Calculations on MgAl2Se2S2 (C2) with AM05 yield a formation energy of -1.02 eV per atom.

With r2SCAN+rVV10, we obtain for Ta₅Si₃ (tantalum silicide) (#69) a density of states within about 0.4 eV of the Fermi level of 0.335 states/eV per atom.

With HSE03, we obtain for intermetallic Ta₂Fe₃Co (#194) a net magnetic moment of 1.71 μB per atom.

Calculations on TiMoAl4 (Imma) with HSE12 yield a density of states within about 0.4 eV of the Fermi level of 0.244 states/eV per atom, a spin polarisation near the Fermi level of -3.42 % and a largest spin moment on one atom of 0.574 μB.

With LDA, we obtain for Cs2ZnSnTe4 (I-42m) (remark: doubtful: it includes the strain energy of another functional's geometry) a formation energy of -0.60 eV per atom.

With HSE06, we obtain for Sb substituting for Ge in stannite Cu2ZnGeSe4 (I-42m) (1 in 4) (remark: doubtful: it includes the strain energy of another functional's geometry) a substitution energy of 1.28 eV.

Calculations on a neutral La_Ni center (site 1 of 3) in La₂Ni₄AgP₃ (lanthanum nickel silver phosphide) (#115) (pure-element reservoirs, 30-atom supercell) with r²SCAN yield a formation energy of 2.31 eV.

Calculations on C substituting for N (next to 1 Al) in Ga2AlNAs2 (P3m1) (25% C) with HSE06 yield a density of states within about 0.4 eV of the Fermi level of 0.123 states/eV per atom.

With HSE12, we obtain for a (10-10) surface slab of Na₃Ba₃AsSb₂ (ca. 7 Å thick, in the ordered crystal's own setting, outermost Ba sites occupied by Sr) an electron affinity of 2.85 eV.

Calculations on a neutral V_W center (next to 8 W) in intermetallic TaW₅Mo₂ (#139) (pure-element reservoirs, 32-atom supercell) with LAK (remark: doubtful: it includes the strain energy of another functional's geometry) yield a formation energy of 4.30 eV.

Calculations on an I_Te center (6-fold site) in a sheet of Bi₃Te₄ (bismuth telluride) (with 6.25% iodine) with MS1 yield a density of states within about 0.4 eV of the Fermi level of 0.456 states/eV per atom.

Calculations on the (010) surface of FeCo3Pt (P21/m) (3.6 Å film) with PBEsol+SOC yield a density of states within about 0.2 eV of the Fermi level of 1.444 states/eV per atom, a largest spin moment on one atom of 2.989 μB and a largest orbital moment on one atom, in size of 0.120 μB.

With PET-OMat-S (machine-learned potential), we obtain for Bi substituting for Se (next to 1 Se) in AsSe2 (C2/m) (1 in 24) (remark: doubtful: it includes the strain energy of another functional's geometry) a substitution energy of 0.44 eV.

With r²SCAN, we obtain for a P_S center (next to 4 Cd) in Cd₃ZnS₂Te₂ (#6) (1 out of 8) a substitution energy of 2.23 eV.

Calculations on a (001)-oriented surface of LaPd₄Ge₂ (lanthanum palladium germanide) (#136) (slab thickness = 9.8 Å) with HSE06 (remark: doubtful: it includes the strain energy of another functional's geometry) yield a surface energy of 1.41 J/m².

Calculations on a (001)-oriented surface of Sn₃AsTe₂ (#12) (slab thickness = 6.6 Å) with HISS+SOC yield a calculated band gap of 0.00 eV.

With r²SCAN, we obtain for a neutral V_Au center in intermetallic SrAuBi (#216) (pure-element reservoirs, 24-atom supercell) a formation energy of 0.23 eV.

Calculations on a neutral V_In center (site 6 of 7) in In₇GaTe₂Se₆ (#156) (48-atom host supercell) with HSE06+D3(BJ) yield a calculated gap between filled and empty levels of 0.000 eV.

With r²SCAN, we obtain for Sc4BiSbS2 (C2/c) a density of 5.362 g/cm³, a mean distance to the nearest neighbour of 2.722 Å, a lattice constant a of 7.842 Å, a lattice constant b of 13.86 Å, a lattice constant c of 7.634 Å and a β of the conventional cell of 120.9 °.

Calculations on a (010)-oriented surface of MgCdZnSe₃ (magnesium cadmium zinc selenide) (#44) (slab thickness = 4.2 Å) with PBEsol+D3(BJ) yield a calculated smallest direct gap of 2.245 eV.

With LDA, we obtain for a (001)-oriented surface of ordered Si₀.₅Ge₀.₅ (#12) (d_slab = 13.4 Å, hydrogen termination) (remark: doubtful: the cell's symmetry or starting geometry may have kept it from a lower structure) an ionization potential of 4.78 eV.

With r²SCAN, we obtain for a (010)-oriented surface of intermetallic CuZn₃Ga (#63) (slab thickness = 5.7 Å) (remark: doubtful) a density of states within about 0.2 eV of the Fermi level of 0.256 states/eV per atom.

Calculations on Ga₃AlP₂As₂ (#42) with SevenNet-0 (machine-learned potential) yield a bulk modulus of 71 GPa.

Calculations on Mn substituting for Sn in SnSb2Te4 (R-3m) (1 in 4) with HSE06 yield a calculated widest gap near the Fermi level of 0.688 eV, a calculated gap between filled and empty levels of 0.688 eV, a net spin moment of the cell of 5 μB and a largest spin moment on one atom of 4.645 μB.

Calculations on FrCdI3 (C2/m) with HSE06 yield a volume of 52.0 Å³ per atom.

Calculations on a (100)-oriented surface of intermetallic ScIrGa (#62) (slab thickness = 6.3 Å) with PET-MAD-S 1.6 (machine-learned potential) yield a surface energy of 1.67 J/m².

With LDA, we obtain for a neutral Geᵢ center in La₄Ge₃ (lanthanum germanide) (#220) (28-atom host supercell, La-rich regime) (remark: doubtful: it includes the strain energy of another functional's geometry) a formation energy of 2.13 eV.

Calculations on Ag₂Cu₂AlInGa₂Se₄Te₄ (#5) with PET-MAD-S 1.6 (machine-learned potential) yield a volume of 26.8 Å³ per atom.

With PBEsol, we obtain for a neutral Ni-on-Zn antisite in Ti2Ni9Zn (P4/mmm) (48-atom cell) (remark: doubtful) a density of states within about 0.4 eV of the Fermi level of 0.882 states/eV per atom, a net spin moment of the cell of 5.504 μB and a largest spin moment on one atom of 0.729 μB.

With PBEsol+SOC, we obtain for a (0001) surface slab of Co₂Se₃ (cobalt selenide) (thickness ≈ 10 Å, Cr substituted for the outermost Co) a largest orbital moment on one atom, in size of 0.013 μB.

Calculations on BaSbAs₂ (#12) with LDA yield a density of states within about 0.4 eV of the Fermi level of 0.151 states/eV per atom.

Calculations on a (110)-oriented surface of intermetallic IrCo₂Al (#123) (slab thickness = 5.5 Å) with LDA (remark: doubtful) yield a density of states within about 0.2 eV of the Fermi level of 1.671 states/eV per atom and a spin polarisation near the Fermi level of -11.91 %.